At the r2SCAN level, CsIOF4 (Pnma) shows an rms displacement u_rms of O along [100] at T = 298 K of 0.193 Å, a u_rms(O) along b at 298 K of 0.202 Å, a root mean square atomic displacement (O, ∥ c, 298 K) of 0.217 Å, an rms displacement u_rms of F along [100] at T = 298 K of 0.234 Å, a u_rms(F) along b at 298 K of 0.230 Å and a root mean square atomic displacement (F, ∥ c, 298 K) of 0.214 Å.
According to r²SCAN+U, CoZnSr3O6 (C2/c) has an rms displacement u_rms of Co along [100] at T = 298 K of 0.058 Å, a u_rms(Co) along b at 298 K of 0.061 Å, a root mean square atomic displacement (Co, ∥ c, 298 K) of 0.058 Å, an rms displacement u_rms of O along [100] at T = 298 K of 0.082 Å, a u_rms(O) along b at 298 K of 0.082 Å and a root mean square atomic displacement (O, ∥ c, 298 K) of 0.084 Å.
At the r²SCAN+U level, Ba2CoAs2O8 (P-1) shows an rms displacement u_rms of Ba along [100] at T = 298 K of 0.108 Å, a u_rms(Ba) along b at 298 K of 0.100 Å, a root mean square atomic displacement (Ba, ∥ c, 298 K) of 0.090 Å, an rms displacement u_rms of Co along [100] at T = 298 K of 0.087 Å, a u_rms(Co) along b at 298 K of 0.099 Å and a root mean square atomic displacement (Co, ∥ c, 298 K) of 0.092 Å.
According to r2SCAN, α-ZrBa2F8 has an rms displacement u_rms of F along [100] at T = 298 K of 0.132 Å, a u_rms(F) along b at 298 K of 0.120 Å and a root mean square atomic displacement (F, ∥ c, 298 K) of 0.107 Å.
At the r2SCAN level, Al4RaS7 (Pmn2_1) shows an rms displacement u_rms of Ra along [100] at T = 298 K of 0.148 Å, a u_rms(Ra) along b at 298 K of 0.143 Å, a root mean square atomic displacement (Ra, ∥ c, 298 K) of 0.141 Å, an rms displacement u_rms of Al along [100] at T = 298 K of 0.096 Å, a u_rms(Al) along b at 298 K of 0.097 Å and a root mean square atomic displacement (Al, ∥ c, 298 K) of 0.099 Å.
According to r2SCAN, Nb2RaO6 (P2_1/c) has an rms displacement u_rms of O along [100] at T = 298 K of 0.091 Å, a u_rms(O) along b at 298 K of 0.090 Å and a root mean square atomic displacement (O, ∥ c, 298 K) of 0.097 Å.
At the r2SCAN level, NiAs-type CrTe (P63/mmc) shows a root mean square atomic displacement (Cr, ∥ c, 298 K) of 0.105 Å, an rms thermal displacement of Cr atoms normal to the c axis at 298 K of 0.118 Å, a root mean square atomic displacement (Te, ∥ c, 298 K) of 0.108 Å and an rms thermal displacement of Te atoms normal to the c axis at 298 K of 0.103 Å.
According to r2SCAN, Pd21Ge8 (I4_1/a) has a root mean square atomic displacement (Pd, ∥ c, 298 K) of 0.097 Å, an rms thermal displacement of Pd atoms normal to the c axis at 298 K of 0.098 Å, a root mean square atomic displacement (Ge, ∥ c, 298 K) of 0.086 Å and an rms thermal displacement of Ge atoms normal to the c axis at 298 K of 0.097 Å.